Calculated properties

PBEsol gives the (100) facet of BiPd8Pt2 (C2/m) (6.9 Å thick film) a density of states within about 0.2 eV of the Fermi level of 1.396 states/eV per atom. PET-OMAD-S+D3(BJ) (machine-learned potential) predicts that ordered In0.25Al0.625Ga0.125Se0.5S0.5 (Cm) has a volume of 22.7 Å³/atom. HSE06 predicts that the (010) surface of CsCuAs (C2/m) (4.1 Å film) (remark: doubtful: this k-mesh is coarse for a metal) has an electron affinity of 2.71 eV. r2SCAN+rVV10 gives CaCr2B6 (Immm) a density of states within about 0.4 eV of the Fermi level of 0.413 states/eV per atom. PBEsol gives MoTi3ZrC4 (Cm) a density of states within about 0.4 eV of the Fermi level of 0.449 states/eV per atom and an energy of mixing from Ti4MoC4 and Zr4MoC4 in the I4/m structure of 40.87 meV/atom. r2SCAN+SOC gives the point defect V_Ag^0 (next to 3 Ag, 1 S and 2 Te) in ordered AgTe0.5S0.5 (Pc) (32-atom simulation cell, with respect to the elemental phases) (remark: doubtful: it includes the strain energy of another functional's geometry) a formation energy of 0.47 eV. r2SCAN predicts that Al2In (P-3m1) has a lattice constant a of 3.009 Å, a lattice constant c of 7.445 Å, a density of 4.800 g/cm³, a mean distance to the nearest neighbour of 2.883 Å and a shortest distance between two atoms of 2.819 Å. HSE06 predicts that the (100) facet of NaCsTe (P4/nmm) (5.2 Å thick film) has an electron affinity of 1.03 eV. PBEsol gives In2Pd7Ba3 (C2/m) (remark: doubtful: it relaxed to a cell whose proportions differ from the given one's by over 8%) a formation energy of -0.59 eV/atom. EAM (force field) gives the (110) facet of Pd4CoFe (P4/mmm) (7.6 Å thick film) a surface energy of 1.72 J/m2. LAK gives the point defect Sc_Sr in monazite-type strontium selenate (on 1 of 4 sublattice sites) a calculated gap between filled and empty levels of 1.486 eV. r2SCAN gives ordered MgS0.6Te0.4 (Immm) (remark: doubtful) an electron effective mass of 0.29 m_e. HSE06 gives P substituting for S (site 2 of 3) in Cd3Zn2S5 (C2) (10% P) (remark: doubtful) a net spin moment of the cell of 0.000 μB and a largest spin moment on one atom of 0.001 μB. rVV10 predicts that the point defect V_S^0 (site 3 of 7) in Sn3ZrS7Te (P3m1) (36 atoms per supercell) (remark: doubtful: this method may have relaxed the cell to another structure than the given one) has a density of states within about 0.4 eV of the Fermi level of 0.272 states/eV per atom. PBEsol gives the point defect Ir_Co (next to 7 Si) in Co5Ru3Si8 (R3) (on 1 of 10 sublattice sites) a lattice constant a of 6.421 Å, a lattice constant c of 15.71 Å, a mean distance from the doped site to its 7 nearest neighbours of 2.472 Å and a change in volume per atom of 1.463 %. r2SCAN predicts that NiCo3SiGe (Pmn21) has a magnetic moment of 0.47 μB/atom. PBEsol gives the point defect S_Ge (5-fold site) in Ru2Ge3 (P-4c2) (on 1 of 24 sublattice sites) a substitution energy of 1.41 eV. MACE-MPA-0 (machine-learned potential) gives the point defect Ge_Ti^0 (site 1 of 3) in Ti3GeO8 (P2) (24-atom simulation cell, with respect to the elemental phases) a formation energy of 4.36 eV. r2SCAN predicts that the (11-20) surface of CsBrF6 (R-3m) (11.5 Å film) has a surface energy of 0.11 J/m2. rigid-ion Morse (force field) gives strontium orthogermanate (Sr2GeO4) (I4/mmm) a volume of 13.1 Å³/atom. PBEsol predicts that the point defect Si_Sn^0 (site 2 of 3) in ordered Sn0.375Ge0.25Si0.375 (P3m1) (32 atoms per supercell) has a density of states within about 0.4 eV of the Fermi level of 0.197 states/eV per atom. SevenNet-0+D3(BJ) (machine-learned potential) gives the point defect Sn_In (site 2 of 6) in ordered In0.75Al0.25P0.875Sb0.125 (R3m) (on 1 of 18 sublattice sites) a substitution energy of 0.21 eV. rVV10 predicts that a neutral Hf vacancy (site 3 of 3) in Hf3S4Te2 (P3m1) (36-atom cell, from the pure elements) (remark: doubtful: the cell, or its vacuum, may be too small for this result) has a formation energy of 4.05 eV. PBEsol gives the (100) facet of arsenopyrite-type rhodium diphosphide (5.3 Å thick film) a work function of 4.99 eV. r2SCAN predicts that In substituting for Ag in AgGa2Se4 (P-42m) (1 in 4) has a lattice constant a of 5.411 Å, a lattice constant c of 6.138 Å, a mean distance from the doped site to its 4 nearest neighbours of 2.612 Å and a change in volume per atom of 0.770 %. HSE06 predicts that HgBe3S4 (P-43m) has a calculated band gap of 3.43 eV. PBEsol gives the (110) surface of W2MoCo3 (Pmm2) (4.3 Å film) a surface energy of 2.70 J/m2. HLE16 gives Sc2CrH6 (Fm-3m) an electron effective mass of 0.71 m_e. LAK gives the (010) surface of MgBe2S3 (Cc) (16.4 Å film) (remark: doubtful: it includes the strain energy of another functional's geometry) a surface energy of 0.67 J/m2. PET-OMAD-S (machine-learned potential) predicts that the (100) facet of SnPd2Sc2 (P4/mbm) (11.2 Å thick film) has a surface energy of 1.39 J/m2. PBEsol gives a neutral Al-on-Hf antisite in Hf2PdAl3 (P63/mmc) (36-atom cell, from the pure elements) a formation energy of 0.75 eV. BEEF-vdW predicts that the point defect Zn_Au^0 in ZnAuRh2Ba4 (P-6m2) (32-atom simulation cell, with respect to the elemental phases) (remark: doubtful: it includes the strain energy of another functional's geometry) has a formation energy of -0.09 eV.